Calculated properties

Task: estimate the DFT (PBEsol) result for GaZnMgCuS4 [I-4].
Answer: mass per unit volume 3.732 g/cm³, ⟨dNN⟩ 2.313 Å, lattice constant a 5.399 Å, cell length c 10.72 Å, mean Zn–neighbor distance (4 nearest neighbors) 2.320 Å and mean Mg–neighbor distance (4 nearest neighbors) 2.427 Å

Q: What does DFT (PBEsol) give for SnSi2Ge3 [Cmc2_1]?
A: The mass per unit volume is 4.663 g/cm³, the ⟨dNN⟩ is 2.432 Å, the lattice constant a is 12.07 Å, the b lattice parameter is 6.976 Å, the cell length c is 6.643 Å and the mean Si–neighbor distance (4 nearest neighbors) is 2.401 Å.

Q: What does DFT (PBE) give for CdZnBe2Se3Te [Pmm2]?
A: The mass per unit volume is 5.061 g/cm³, the ⟨dNN⟩ is 2.386 Å, the lattice constant a is 3.953 Å, the b lattice parameter is 8.069 Å, the cell length c is 5.764 Å and the mean Cd–neighbor distance (4 nearest neighbors) is 2.711 Å.

Q: What does r2SCAN meta-GGA give for VNbTi2Ge8 [C222]?
A: The mass per unit volume is 7.295 g/cm³, the ⟨dNN⟩ is 2.599 Å, the lattice constant a is 8.595 Å, the b lattice parameter is 8.741 Å, the cell length c is 4.973 Å and the mean V–neighbor distance (10 nearest neighbors) is 2.745 Å.

Q: What does r2SCAN meta-GGA give for SnIn2Pt3Lu3 [Amm2]?
A: The mass per unit volume is 12.97 g/cm³, the ⟨dNN⟩ is 2.834 Å, the lattice constant a is 3.690 Å, the b lattice parameter is 13.21 Å, the cell length c is 7.656 Å and the mean Sn–neighbor distance (4 nearest neighbors) is 2.768 Å.

Q: What does DFT (PBE) give for Ag4Br3Cl [Pm-3m]?
A: The mass per unit volume is 6.059 g/cm³, the ⟨dNN⟩ is 2.893 Å, the lattice constant a is 5.785 Å, the mean Cl–neighbor distance (6 nearest neighbors) is 2.893 Å and the mean Br–neighbor distance (6 nearest neighbors) is 2.893 Å.

Q: What does DFT (PBE) give for BiK3S4 [Cmc2_1]?
A: The mass per unit volume is 3.031 g/cm³, the ⟨dNN⟩ is 2.757 Å, the lattice constant a is 10.93 Å, the b lattice parameter is 11.57 Å, the cell length c is 7.876 Å and the mean Bi–neighbor distance (4 nearest neighbors) is 2.477 Å.

Task: estimate the DFT-LDA result for AuCu2Ni [P2/m].
Answer: mass per unit volume 12.98 g/cm³, ⟨dNN⟩ 2.549 Å, lattice constant a 4.390 Å, b lattice parameter 2.665 Å, cell length c 8.535 Å and β angle of the conventional unit cell 101.4 deg

Q: What does DFT (PBEsol) give for Ga3AlSc2 [R-3m]?
A: The mass per unit volume is 5.297 g/cm³, the ⟨dNN⟩ is 2.752 Å, the lattice constant a is 5.279 Å, the cell length c is 12.70 Å, the mean Al–neighbor distance (6 nearest neighbors) is 2.609 Å and the mean Ga–neighbor distance (6 nearest neighbors) is 2.629 Å.

Q: What does r2SCAN meta-GGA give for SnGe [Iba2]?
A: The mass per unit volume is 6.032 g/cm³, the ⟨dNN⟩ is 2.578 Å, the lattice constant a is 7.477 Å, the b lattice parameter is 7.508 Å, the cell length c is 7.506 Å and the mean Sn–neighbor distance (4 nearest neighbors) is 2.731 Å.

Q: What does DFT (PBEsol) give for Ta2CaBaO6 [Fm-3m]?
A: The mass per unit volume is 8.018 g/cm³, the ⟨dNN⟩ is 2.186 Å, the lattice constant a is 8.074 Å, the mean Ba–neighbor distance (12 nearest neighbors) is 2.854 Å and the mean Ca–neighbor distance (12 nearest neighbors) is 2.854 Å.

Q: What does DFT (PBEsol) give for TiV2HfO8 [Pmmm]?
A: The mass per unit volume is 5.968 g/cm³, the ⟨dNN⟩ is 1.938 Å, the lattice constant a is 2.964 Å, the b lattice parameter is 6.539 Å, the cell length c is 6.549 Å and the mean V–neighbor distance (6 nearest neighbors) is 1.950 Å.

Q: What does DFT (PBEsol) give for PdIn2Cu3Ag3Co3 [P3m1]?
A: The mass per unit volume is 9.025 g/cm³, the ⟨dNN⟩ is 2.541 Å, the lattice constant a is 4.867 Å, the cell length c is 9.211 Å, the mean In–neighbor distance (9 nearest neighbors) is 2.735 Å and the mean Pd–neighbor distance (9 nearest neighbors) is 2.691 Å.

Task: estimate the DFT (PBE) result for Ga3InSb3As [Amm2].
Answer: mass per unit volume 5.316 g/cm³, ⟨dNN⟩ 2.619 Å, lattice constant a 4.392 Å, b lattice parameter 8.761 Å, cell length c 12.41 Å and mean Sb–neighbor distance (4 nearest neighbors) 2.713 Å

Task: estimate the DFT (PBE) result for ZnCdO2 [C222].
Answer: mass per unit volume 6.036 g/cm³, ⟨dNN⟩ 2.064 Å and mean Cd–neighbor distance (4 nearest neighbors) 2.212 Å

Task: estimate the DFT (PBE) result for Tl3AsSe2S [Cm].
Answer: mass per unit volume 6.692 g/cm³, ⟨dNN⟩ 2.641 Å, lattice constant a 7.862 Å, b lattice parameter 10.07 Å, cell length c 6.369 Å and β angle of the conventional unit cell 120.2 deg

Task: estimate the DFT (PBE) result for Zn8Se2TeS5 [Pm].
Answer: mass per unit volume 4.568 g/cm³, ⟨dNN⟩ 2.390 Å, lattice constant a 6.861 Å, b lattice parameter 3.966 Å, cell length c 13.15 Å and β angle of the conventional unit cell 100.1 deg

Task: estimate the DFT (PBEsol) result for BiAgCs2IBr5 [I4mm].
Answer: mass per unit volume 5.081 g/cm³, ⟨dNN⟩ 3.021 Å, lattice constant a 7.939 Å, cell length c 11.50 Å, mean Br–neighbor distance (2 nearest neighbors) 2.806 Å and mean I–neighbor distance (2 nearest neighbors) 2.953 Å

Task: estimate the r2SCAN meta-GGA result for Cs4SnGeI7Cl5 [P1].
Answer: mass per unit volume 4.075 g/cm³, ⟨dNN⟩ 2.844 Å, lattice constant a 7.914 Å, b lattice parameter 8.033 Å, cell length c 13.68 Å and average distance from Cl to the nearest atom 2.398 Å

Task: estimate the DFT (PBEsol) result for SnGeSi4O12 [C2].
Answer: mass per unit volume 3.364 g/cm³, ⟨dNN⟩ 1.651 Å, lattice constant a 14.21 Å, b lattice parameter 4.894 Å, cell length c 8.987 Å and β angle of the conventional unit cell 128.5 deg

Q: What does DFT (PBEsol) give for PbSiGeC [I2_12_12_1]?
A: The mass per unit volume is 7.032 g/cm³, the ⟨dNN⟩ is 2.154 Å, the lattice constant a is 5.155 Å, the b lattice parameter is 5.501 Å, the cell length c is 10.66 Å and the mean Ge–neighbor distance (4 nearest neighbors) is 2.547 Å.

Q: What does DFT (PBEsol) give for NbZr3Pb2Ba2O12 [I4mm]?
A: The mass per unit volume is 7.310 g/cm³, the ⟨dNN⟩ is 2.207 Å, the lattice constant a is 5.855 Å, the cell length c is 16.53 Å, the mean Nb–neighbor distance (6 nearest neighbors) is 2.021 Å and the mean Zr–neighbor distance (6 nearest neighbors) is 2.085 Å.

In experiments on Pb3La (Pm-3m), a = 4.903 Å (ordered Cu3Au type).
Q: What does DFT (PBE) give for L12 Pb3La [Pm-3m]?
A: The mass per unit volume is 10.24 g/cm³, the ⟨dNN⟩ is 3.520 Å, the lattice constant a is 4.978 Å and the mean Pb–neighbor distance (12 nearest neighbors) is 3.520 Å.

Measurements on NbNaO3 (P4/mbm) find a = 5.564, c = 3.943 Å (phase II, tetragonal, 873 K). Measurements on NbNaO3 (orthorhombic, Pbcm) find a density of 4.55 g/cm³.
Task: estimate the DFT (PBEsol) result for tetragonal NbNaO3 [P4/mbm].
Answer: mass per unit volume 4.612 g/cm³, ⟨dNN⟩ 2.079 Å, lattice constant a 5.468 Å, cell length c 3.947 Å and mean Nb–neighbor distance (6 nearest neighbors) 1.974 Å